Crystal, Space group, Functional, E_form [eV per atom], expt.
Pd2Hg2PbTe, Cmcm, r2SCAN meta-GGA, -0.2, -
Ba24(BO3)8P7F, Cm, r2SCAN meta-GGA, -2.5, -
MgSc₂Se₄, Cmcm, r2SCAN meta-GGA, -1.7, -
Mo9Se11, P63/m, r2SCAN meta-GGA, -0.6, -
MgSe, P6₃/mmc, rev-vdW-DF2, -1.2, MgSe (phase not stated): formation enthalpy -272.9 kJ/mol
Cd₃Ni₂Ti, Fd3̄m, r2SCAN meta-GGA, -0.2, -
Ba₃Li₃O₉ScSm₂, C222₁, r2SCAN+rVV10, -3.1, -
Mg4NiRh6As6, P42/mmc, r2SCAN meta-GGA, -0.7, -